| compound | space group | method | remark | energy relative to the P21/c phase [meV per atom] |
|---|---|---|---|---|
| monoclinic AuS (gold monosulfide) | C2/m | MACE-MPA-0 (machine-learned potential) | doubtful: it includes the strain energy of another functional's geometry | -71.80 |
| PtSe2 | P63/mmc | vdW-DF2 | doubtful: it includes the strain energy of another functional's geometry | 293.1 |
| cubic C6N4 (ethenetetracarbonitrile) | P-43m | rVV10 | doubtful: two programs disagree under rVV10 | -150.7 |
| Cs2HfO3 | Cmcm | LDA | doubtful: it includes the strain energy of another functional's geometry | -136.1 |
| SiSe2 | P-3m1 | SevenNet-0 (machine-learned potential) | doubtful: it includes the strain energy of another functional's geometry | 102.7 |
| orthorhombic SmS2 (samarium disulfide) | Pbcm | r2SCAN+D3(BJ) | doubtful: it includes the strain energy of another functional's geometry | 155.2 |
| monoclinic Cl (elemental chlorine) | C2/m | RPA@r2SCAN | - | -15.75 |
| BF2 | P42/mnm | r2SCAN+rVV10 | - | 1271 |
| 1T-stannic selenide | - | MACE-MPA-0 (machine-learned potential) | doubtful: it includes the strain energy of another functional's geometry | -51.52 |